DFT results

HfO2(-111) (monoclinic, clean surface), C atom (bonded to 2 C and 2 Co) of intact adsorbed dicobalt hexacarbonyl tert-butylacetylene, at a coverage of 0.76/nm² by r2SCAN ΔSCF on r2SCAN+rVV10 geometries (remark: not checked against measurements; at best metastable, as a reacted form is lower) => initial-state part of the C 1s shift (relative to C bonded to 2 C and 2 Co in gaseous CCTBA) -0.28 eV
clean α-Al2O3(0001) slab, C atom (bonded to O and Co; C-O 1.14 Å, C-Co 1.78 Å; one of 3 alike) of intact adsorbed dicobalt hexacarbonyl tert-butylacetylene, at a coverage of 0.73/nm² by r2SCAN ΔSCF on r2SCAN+rVV10 geometries (remark: not checked against measurements; a bond of the surface opens) => initial-state part of the C 1s shift (relative to C bonded to O and Co in gaseous CCTBA, a mean over 6 such atoms) 0.81 eV